Relaxed structures from a DFT study of a vacancy of Ge next to interstitial F in Ge (Fd-3m); at the measured lattice

They can include metastable forms, forms that only their symmetry keeps from distorting, and reference structures, such as a clean host or a free molecule. Many lattices were held, and may come from another functional. Learned potentials proposed many of the starting structures, and made any amorphous part.

A supercell with the defect (1 F and 215 Ge atoms, net moment 1 μB), relaxed in HSE06:
216
Lattice="-16.9712 0.0001 0 -0.0001 16.9732 0 0 0 -16.9735" pbc="T T T"
Ge -16.264 0.699 -16.265
Ge -10.616 0.716 -16.27
Ge -4.958 0.705 -16.263
Ge -13.443 3.538 -16.271
Ge -7.772 3.544 -16.26
Ge -2.119 3.529 -16.268
Ge -16.287 6.341 -16.298
Ge -10.611 6.365 -16.261
Ge -4.887 6.378 -16.257
Ge -13.446 9.189 -16.269
Ge -7.777 9.194 -16.257
Ge -16.284 12.003 -16.28
Ge -10.611 12.015 -16.265
Ge -5.04 12.123 -16.26
Ge -13.439 14.845 -16.266
Ge -7.821 14.885 -16.263
Ge -2.126 14.856 -16.262
F -2.638 9.971 -15.757
Ge -0.971 7.773 -15.183
Ge -12.028 2.127 -14.851
Ge -6.373 2.116 -14.85
Ge -0.709 2.113 -14.854
Ge -14.859 4.952 -14.854
Ge -12.028 7.781 -14.856
Ge -6.356 7.773 -14.859
Ge -14.879 10.593 -14.864
Ge -12.03 13.428 -14.854
Ge -0.712 13.436 -14.859
Ge -14.85 16.258 -14.851
Ge -3.557 4.911 -14.829
Ge -9.192 4.957 -14.849
Ge -9.198 10.606 -14.847
Ge -6.428 13.505 -14.822
Ge -9.221 16.284 -14.841
Ge -3.54 16.271 -14.847
Ge -3.749 10.868 -14.638
Ge -16.446 9.159 -13.626
Ge -2.129 6.378 -13.499
Ge -13.444 0.708 -13.437
Ge -7.792 0.709 -13.433
Ge -2.124 0.705 -13.429
Ge -16.273 3.536 -13.44
Ge -10.613 3.541 -13.438
Ge -4.966 3.509 -13.422
Ge -13.453 6.372 -13.445
Ge -7.771 6.364 -13.436
Ge -10.614 9.189 -13.436
Ge -4.998 9.185 -13.389
Ge -13.454 12.006 -13.441
Ge -7.795 12.025 -13.427
Ge -16.268 14.845 -13.438
Ge -10.62 14.848 -13.434
Ge -4.968 14.88 -13.42
Ge -2.128 12.123 -13.348
Ge -14.951 7.789 -12.119
Ge -0.727 10.59 -12.055
Ge -14.858 2.123 -12.023
Ge -9.201 2.127 -12.018
Ge -3.537 2.116 -12.014
Ge -6.366 4.943 -12.021
Ge -12.03 4.954 -12.024
Ge -0.715 4.965 -12.044
Ge -9.192 7.779 -12.028
Ge -3.528 7.773 -12.032
Ge -12.03 10.605 -12.026
Ge -6.392 10.62 -11.995
Ge -14.855 13.43 -12.025
Ge -9.203 13.44 -12.016
Ge -3.566 13.505 -11.959
Ge -12.03 16.266 -12.021
Ge -6.381 16.28 -12.007
Ge -0.712 16.261 -12.022
Ge -13.492 9.189 -10.66
Ge -16.272 0.705 -10.609
Ge -10.615 0.706 -10.606
Ge -4.954 0.709 -10.596
Ge -13.443 3.537 -10.611
Ge -7.784 3.537 -10.603
Ge -2.127 3.544 -10.615
Ge -16.277 6.371 -10.622
Ge -10.613 6.367 -10.613
Ge -4.951 6.364 -10.616
Ge -7.792 9.188 -10.594
Ge -2.131 9.194 -10.61
Ge -16.274 12.004 -10.626
Ge -10.617 12.019 -10.603
Ge -4.96 12.025 -10.591
Ge -13.444 14.849 -10.607
Ge -7.786 14.849 -10.601
Ge -2.124 14.885 -10.566
Ge -12.029 2.121 -9.194
Ge -6.369 2.127 -9.186
Ge -0.71 2.126 -9.2
Ge -14.852 4.954 -9.203
Ge -9.197 4.955 -9.189
Ge -3.539 4.957 -9.195
Ge -12.042 7.779 -9.218
Ge -6.358 7.778 -9.195
Ge -0.714 7.78 -9.198
Ge -14.857 10.603 -9.201
Ge -9.199 10.608 -9.188
Ge -3.54 10.606 -9.189
Ge -12.029 13.437 -9.191
Ge -6.371 13.44 -9.183
Ge -0.711 13.428 -9.199
Ge -14.858 16.263 -9.196
Ge -9.198 16.267 -9.188
Ge -3.546 16.284 -9.166
Ge -13.441 0.701 -7.78
Ge -7.781 0.706 -7.771
Ge -2.118 0.716 -7.77
Ge -16.266 3.536 -7.788
Ge -10.608 3.53 -7.778
Ge -4.95 3.541 -7.773
Ge -13.436 6.364 -7.787
Ge -7.774 6.367 -7.773
Ge -2.126 6.365 -7.776
Ge -16.269 9.187 -7.779
Ge -10.609 9.187 -7.777
Ge -4.952 9.189 -7.773
Ge -13.439 12.014 -7.78
Ge -7.784 12.019 -7.77
Ge -2.123 12.015 -7.775
Ge -16.266 14.842 -7.782
Ge -10.613 14.85 -7.773
Ge -4.953 14.848 -7.766
Ge -14.849 2.122 -6.373
Ge -9.193 2.121 -6.357
Ge -3.537 2.127 -6.358
Ge -0.704 4.948 -6.371
Ge -12.016 4.951 -6.371
Ge -6.363 4.954 -6.356
Ge -14.846 7.776 -6.37
Ge -3.531 7.781 -6.359
Ge -12.018 10.603 -6.368
Ge -6.361 10.605 -6.356
Ge -0.707 10.601 -6.361
Ge -14.852 13.429 -6.365
Ge -9.196 13.437 -6.357
Ge -3.533 13.428 -6.356
Ge -12.026 16.263 -6.36
Ge -6.366 16.266 -6.356
Ge -0.709 16.258 -6.369
Ge -9.169 7.779 -6.344
Ge -16.259 0.696 -4.962
Ge -13.431 3.534 -4.956
Ge -16.259 6.357 -4.956
Ge -13.43 9.19 -4.956
Ge -10.606 0.701 -4.945
Ge -4.95 0.708 -4.942
Ge -7.775 3.537 -4.943
Ge -2.117 3.538 -4.944
Ge -10.599 6.364 -4.95
Ge -4.942 6.372 -4.933
Ge -7.727 9.188 -4.895
Ge -2.119 9.189 -4.94
Ge -16.269 12.018 -4.946
Ge -10.606 12.014 -4.947
Ge -4.947 12.007 -4.933
Ge -13.437 14.842 -4.949
Ge -7.779 14.849 -4.942
Ge -2.122 14.845 -4.947
Ge -0.707 2.1 -3.552
Ge -12.013 2.122 -3.537
Ge -6.364 2.122 -3.528
Ge -14.847 4.943 -3.539
Ge -9.184 4.954 -3.534
Ge -3.534 4.951 -3.526
Ge -12.016 7.776 -3.54
Ge -0.699 7.763 -3.536
Ge -14.842 10.61 -3.544
Ge -9.186 10.602 -3.528
Ge -3.523 10.593 -3.508
Ge -12.021 13.429 -3.534
Ge -6.362 13.43 -3.531
Ge -0.707 13.435 -3.527
Ge -14.846 16.262 -3.54
Ge -9.191 16.263 -3.528
Ge -3.537 16.258 -3.535
Ge -6.268 7.788 -3.436
Ge -13.424 0.695 -2.127
Ge -7.778 0.705 -2.113
Ge -2.123 0.699 -2.122
Ge -16.237 3.481 -2.148
Ge -10.599 3.536 -2.119
Ge -4.947 3.536 -2.113
Ge -2.087 6.339 -2.098
Ge -13.431 6.357 -2.126
Ge -7.765 6.371 -2.109
Ge -16.245 9.177 -2.141
Ge -10.607 9.187 -2.117
Ge -13.44 12.018 -2.117
Ge -7.761 12.004 -2.112
Ge -2.108 12.004 -2.102
Ge -16.262 14.848 -2.124
Ge -10.605 14.842 -2.12
Ge -4.95 14.845 -2.117
Ge -4.762 9.159 -1.94
Ge -14.833 2.101 -0.708
Ge -9.187 2.127 -0.705
Ge -3.533 2.113 -0.704
Ge -12.015 4.949 -0.71
Ge -0.665 4.883 -0.746
Ge -6.342 4.965 -0.699
Ge -14.85 7.763 -0.715
Ge -9.189 7.78 -0.7
Ge -0.698 10.546 -0.718
Ge -12.025 10.601 -0.707
Ge -6.332 10.591 -0.687
Ge -14.858 13.434 -0.708
Ge -9.188 13.428 -0.703
Ge -3.529 13.436 -0.702
Ge -12.017 16.258 -0.705
Ge -6.366 16.261 -0.702
Ge -0.704 16.26 -0.71
Ge -3.206 7.772 -0.446
